[PBEsol on r2SCAN geometries] HfC (space group Fm-3m), Ir on C's site (remark: not checked against measurements): solution energy (against bulk Ir and diamond) = 5.70 eV
[RPBE//rev-vdW-DF2] reaction AlH3(N(CH3)3)* → AlH2(N(CH3)3)* + H* on Ir(111) precovered with 1.9 hfac per nm², 1.61 nm² cell, hfac: hexafluoroacetylacetonate: energy of the transition state relative to the gas-phase reactant = -2.93 eV
[ωB97M-V/C-PCM//B3LYP-D4] the aqueous cleavage of the Si-C bond of Si(OH)3-CF3 (a cluster model of a low-k film, as made or after a plasma) by acid hydrolysis with H3O⁺, 3 further explicit waters, etchant at 1 mol/L, associative path (remark: this method missed its lab check; probably too high, as the hydronium must stay beside the bond): Gibbs energy barrier at 25 °C (largest rise from the reactants or any minimum reached first) = 168.8 kJ/mol, log10 of the Eyring rate per bond in s⁻¹ (25 °C, 1 mol/L of etchant) = -16.8
[TASK on r2SCAN geometries] MgZnO2 (Pmc21) with Ce on 12.5% of the Mg sites (2.6×10²¹ cm⁻³), ordered alloy, periodic array of neutral dopants, at the undoped r2SCAN lattice, no spin-orbit coupling (remark: not checked against measurements): Fermi level above the conduction band edge (undoped host with as many electrons in jellium) = 1.511 eV